r2SCAN+rVV10 run on non-polar orthorhombic (Pbcn) HfO2 with Y on 3.12% of the cation sites and H on 1.56% of the anion sites, stress-free, one quasi-random Hf31YO63H cell (remark: not checked against measurements) finished: smallest of the three pseudocubic lattice parameters = 4.922 Å, intermediate-length cell edge in the pseudocubic setting = 5.204 Å, longest pseudocubic lattice parameter = 5.698 Å
r2SCAN+rVV10 run on antipolar orthorhombic Pbca Hf0.5Zr0.5O2 with cation fractions of 3.12% germanium and 3.12% cerium, no applied stress, one SQS realization with cell contents Hf15Zr15GeCeO64 (remark: not checked against measurements) finished: smallest of the three pseudocubic lattice parameters = 5.021 Å, intermediate-length cell edge in the pseudocubic setting = 5.071 Å, longest pseudocubic lattice parameter = 5.236 Å
r2SCAN+rVV10 run on monoclinic (P21/c) Hf0.75Zr0.25O2 with Ti on 3.12% of the cation sites, stress-free, one quasi-random Hf23Zr8TiO64 cell (remark: not checked against measurements) finished: smallest of the three pseudocubic lattice parameters = 5.091 Å, intermediate-length cell edge in the pseudocubic setting = 5.187 Å, longest pseudocubic lattice parameter = 5.263 Å
r2SCAN+rVV10 run on charge-compensated Gd-doped tetragonal HfO2 (P42/nmc) with Gd on 12.5% of cation sites and vacancies on 3.12% of O sites, on a (111) polar-phase template at 0% epitaxial strain, in its own energetically favored orientation, one Hf28Gd4O62 quasirandom configuration (remark: not checked against measurements; the tetragonal cell is distorted, and is tetragonal only on average) finished: smallest of the three pseudocubic lattice parameters = 5.121 Å, intermediate-length cell edge in the pseudocubic setting = 5.129 Å, longest pseudocubic lattice parameter = 5.133 Å
r²SCAN run on monoclinic (P21/c) ZrO2 with Y on 6.25% of the cation sites and V on 6.25% of the cation sites, stress-free, one quasi-random Zr28Y2V2O64 cell (remark: not checked against measurements) finished: smallest of the three pseudocubic lattice parameters = 5.149 Å, intermediate-length cell edge in the pseudocubic setting = 5.195 Å, longest pseudocubic lattice parameter = 5.383 Å
PBEsol run on tetragonal (P42/nmc) HfO2 with Y on 12.5% of the cation sites and compensating vacancies on 3.12% of the O sites, clamped to the polar phase's (001) plane at -2% biaxial strain, in its own lowest orientation, one quasi-random Hf28Y4O62 cell (remark: not checked against measurements; the tetragonal cell is distorted, and is tetragonal only on average) finished: smallest of the three pseudocubic lattice parameters = 4.954 Å, intermediate-length cell edge in the pseudocubic setting = 5.134 Å, longest pseudocubic lattice parameter = 5.163 Å
r2SCAN+rVV10 run on charge-compensated Sc-doped tetragonal ZrO2 (P42/nmc) with Sc on 12.5% of cation sites and vacancies on 3.12% of O sites, on a (001) polar-phase template at +2% epitaxial strain, in its own energetically favored orientation, one Zr28Sc4O62 quasirandom configuration (remark: not checked against measurements; the tetragonal cell is distorted, and is tetragonal only on average) finished: smallest of the three pseudocubic lattice parameters = 5.123 Å, intermediate-length cell edge in the pseudocubic setting = 5.165 Å, longest pseudocubic lattice parameter = 5.336 Å
LDA run on antipolar orthorhombic (Pbca) HfO2 with Mg on 6.25% of the cation sites and Mo on 6.25% of the cation sites, stress-free, one quasi-random Hf28Mg2Mo2O64 cell (remark: not checked against measurements) finished: smallest of the three pseudocubic lattice parameters = 4.929 Å, intermediate-length cell edge in the pseudocubic setting = 4.990 Å, longest pseudocubic lattice parameter = 5.156 Å
PBEsol run on antipolar orthorhombic (Pbca) HfO2 with Y on 6.25% of the cation sites and compensating vacancies on 1.56% of the O sites, clamped to the polar phase's (111) plane at -3% biaxial strain, in its own lowest orientation, one quasi-random Hf30Y2O63 cell (remark: not checked against measurements) finished: smallest of the three pseudocubic lattice parameters = 4.975 Å, intermediate-length cell edge in the pseudocubic setting = 5.019 Å, longest pseudocubic lattice parameter = 5.162 Å
PBEsol run on Mg-Nb co-doped m-Hf0.5Zr0.5O2 (P21/c), 6.25 cat% Mg and 12.5 cat% Nb, no applied stress, one SQS realization with cell contents Hf13Zr13Nb4Mg2O64 (remark: not checked against measurements) finished: smallest of the three pseudocubic lattice parameters = 5.085 Å, intermediate-length cell edge in the pseudocubic setting = 5.166 Å, longest pseudocubic lattice parameter = 5.266 Å
r²SCAN run on orthorhombic antipolar Hf0.5Zr0.5O2 (space group No. 61, Pbca) containing lutetium on 6.25% of its cation sites and charge-balancing oxygen vacancies on 1.56% of its O sites, on a (001) polar-phase template at 0% epitaxial strain, in its own energetically favored orientation, one Hf15Zr15Lu2O63 quasirandom configuration (remark: not checked against measurements) finished: smallest of the three pseudocubic lattice parameters = 5.062 Å, intermediate-length cell edge in the pseudocubic setting = 5.090 Å, longest pseudocubic lattice parameter = 5.272 Å
PBEsol run on La-substituted polar orthorhombic HfO2 with La on 6.25% of cation sites and 1.56% of the O sites vacant to compensate it, on a (111) polar-phase template at -1% epitaxial strain, in its own energetically favored orientation, one Hf30La2O63 quasirandom configuration (remark: not checked against measurements) finished: smallest of the three pseudocubic lattice parameters = 5.027 Å, intermediate-length cell edge in the pseudocubic setting = 5.080 Å, longest pseudocubic lattice parameter = 5.233 Å
r2SCAN+rVV10 run on Gd-substituted polar orthorhombic Hf0.5Zr0.5O2 with Gd on 12.5% of cation sites and 3.12% of the O sites vacant to compensate it, on a (001) polar-phase template at 0% epitaxial strain, in its own energetically favored orientation, one Hf14Zr14Gd4O62 quasirandom configuration (remark: not checked against measurements) finished: smallest of the three pseudocubic lattice parameters = 5.087 Å, intermediate-length cell edge in the pseudocubic setting = 5.138 Å, longest pseudocubic lattice parameter = 5.267 Å
r2SCAN+rVV10 run on orthorhombic antipolar Hf0.5Zr0.5O2 (space group No. 61, Pbca) containing beryllium on 3.12% of its cation sites and charge-balancing oxygen vacancies on 1.56% of its O sites, on a (001) polar-phase template at -2% epitaxial strain, in its own energetically favored orientation, one Zr16Hf15BeO63 quasirandom configuration (remark: not checked against measurements) finished: smallest of the three pseudocubic lattice parameters = 4.937 Å, intermediate-length cell edge in the pseudocubic setting = 5.139 Å, longest pseudocubic lattice parameter = 5.253 Å
r2SCAN+rVV10 run on polar orthorhombic (Pca21) HfO2 with Ca on 6.25% of the cation sites and compensating vacancies on 3.12% of the O sites, clamped to the polar phase's (001) plane at -2% biaxial strain, in its own lowest orientation, one quasi-random Hf30Ca2O62 cell (remark: not checked against measurements) finished: smallest of the three pseudocubic lattice parameters = 4.922 Å, intermediate-length cell edge in the pseudocubic setting = 5.136 Å, longest pseudocubic lattice parameter = 5.267 Å
r2SCAN+rVV10 run on orthorhombic antipolar ZrO2 (space group No. 61, Pbca) containing lanthanum on 6.25% of its cation sites and charge-balancing oxygen vacancies on 1.56% of its O sites, on a (001) polar-phase template at -3% epitaxial strain, in its own energetically favored orientation, one Zr30La2O63 quasirandom configuration (remark: not checked against measurements) finished: smallest of the three pseudocubic lattice parameters = 4.934 Å, intermediate-length cell edge in the pseudocubic setting = 5.141 Å, longest pseudocubic lattice parameter = 5.338 Å
LDA run on antipolar orthorhombic Pbca ZrO2 with cation fractions of 3.12% scandium and 3.12% vanadium, no applied stress, one SQS realization with cell contents Zr30ScVO64 (remark: not checked against measurements) finished: smallest of the three pseudocubic lattice parameters = 4.971 Å, intermediate-length cell edge in the pseudocubic setting = 5.020 Å, longest pseudocubic lattice parameter = 5.197 Å
r2SCAN+rVV10 run on HfO2:Mg (6.25 cat%) in the monoclinic P21/c phase with compensating V_O on 3.12% of sites, on a (111) polar-phase template at -2% epitaxial strain, in its own energetically favored orientation, one Hf30Mg2O62 quasirandom configuration (remark: not checked against measurements; the monoclinic phase is strongly distorted) finished: smallest of the three pseudocubic lattice parameters = 5.036 Å, intermediate-length cell edge in the pseudocubic setting = 5.120 Å, longest pseudocubic lattice parameter = 5.282 Å
LDA run on polar orthorhombic (Pca21) Hf0.5Zr0.5O2 with Ce on 6.25% of the cation sites, clamped to the polar phase's (001) plane at +3% biaxial strain, in its own lowest orientation, one quasi-random Hf15Zr15Ce2O64 cell (remark: not checked against measurements) finished: smallest of the three pseudocubic lattice parameters = 4.919 Å, intermediate-length cell edge in the pseudocubic setting = 5.175 Å, longest pseudocubic lattice parameter = 5.371 Å
PBEsol run on Sn:Hf0.5Zr0.5O2 in the non-polar Pbcn phase, 6.25% Sn on cation sites, on a (001) polar-phase template at 0% epitaxial strain, in its own energetically favored orientation, one Hf15Zr15Sn2O64 quasirandom configuration (remark: not checked against measurements) finished: smallest of the three pseudocubic lattice parameters = 5.033 Å, intermediate-length cell edge in the pseudocubic setting = 5.248 Å, longest pseudocubic lattice parameter = 5.606 Å
r2SCAN+rVV10 run on polar orthorhombic (Pca21) HfO2 with Ce on 12.5% of the cation sites, on a (001) polar-phase template at +2% epitaxial strain, in its own energetically favored orientation, one Hf28Ce4O64 quasirandom configuration (remark: not checked against measurements) finished: smallest of the three pseudocubic lattice parameters = 5.014 Å, intermediate-length cell edge in the pseudocubic setting = 5.174 Å, longest pseudocubic lattice parameter = 5.378 Å
r²SCAN run on antipolar orthorhombic Pbca HfO2 with cation fractions of 3.12% lanthanum and 3.12% phosphorus, no applied stress, one SQS realization with cell contents Hf30LaPO64 (remark: not checked against measurements) finished: smallest of the three pseudocubic lattice parameters = 5.025 Å, intermediate-length cell edge in the pseudocubic setting = 5.103 Å, longest pseudocubic lattice parameter = 5.260 Å
HSE06 run on Ga-P co-doped m-Hf0.5Zr0.5O2 (P21/c), 3.12 cat% Ga and 3.12 cat% P, no applied stress, one SQS realization with cell contents Hf15Zr15GaPO64 (remark: not checked against measurements) finished: smallest of the three pseudocubic lattice parameters = 5.127 Å, intermediate-length cell edge in the pseudocubic setting = 5.161 Å, longest pseudocubic lattice parameter = 5.350 Å
r²SCAN run on antipolar orthorhombic Pbca HfO2 with cation fractions of 9.38% gallium and 9.38% vanadium, no applied stress, one SQS realization with cell contents Hf26Ga3V3O64 (remark: not checked against measurements) finished: smallest of the three pseudocubic lattice parameters = 4.958 Å, intermediate-length cell edge in the pseudocubic setting = 5.031 Å, longest pseudocubic lattice parameter = 5.192 Å